Crystal & Space group & System & Method & Remark & Magnetic moment [μB per atom] \\
\hline
(001) V$_4$SiSe$_8$ surface & F$\bar{4}$3m, No. 216 & 10.0-Å-thick slab & r²SCAN & - & 0.6 \\
intermetallic Mn$_2$FeCo & - & slab cut parallel to the (11$\bar{2}$0) plane, thickness ~7 Å, Ti replacing the outermost Mn atoms & r²SCAN & doubtful & 2.0 \\
iron antimonide Fe$_5$Sb$_4$ & I4/m, No. 87 & (110) face, 19.6-Å-thick slab & r²SCAN & - & 1.3 \\
intermetallic CeAgCd$_2$ & Fm$\bar{3}$m, No. 225 & - & HSE06 & - & 0.3 \\
(101) PdFeOTe surface & P4/nmm, No. 129 & 10.5-Å-thick slab & HSE06 & doubtful: the cells may differ in a second way, such as a distortion that only some of them made, so their differences needn't come from the stated change & 1.0 \\
Ni5Ge & Cmmm & (010) surface, 15.5 Å film & PBEsol & - & 0.2 \\
ordered MnAl$_{1.5}$Ga$_{1.5}$ & C222, No. 21 & - & optB86b-vdW & - & 0.5 \\
sodium nickel oxide NaNiO$_2$ & P2$_1$/c, No. 14 & (010) face, 13.5-Å-thick slab & r²SCAN+rVV10 & - & 0.2 \\
ordered Hf$_{0.5}$Ti$_{0.5}$VO$_4$ & - & slab cut parallel to the (100) plane, roughly 10 angstroms thick, using the ordered phase's crystallographic axes, outermost oxygen atoms replaced by sulfur & HISS & - & 0.2 \\
intermetallic NbV$_2$Ga$_2$ & - & slab cut parallel to the (001) plane, thickness ≈ 10 Å, indexed as {110} in the underlying tetragonal cell & HSE12s & - & 0.7 \\
(100) intermetallic CoAg$_3$Cu$_2$ surface & C2/m, No. 12 & 16.4-Å-thick slab & PBEsol & - & 0.3 \\
manganese aluminum silicide Mn$_2$AlSi & P4/mmm, No. 123 & (110) face, 4.1-Å-thick slab & LDA & - & 1.4 \\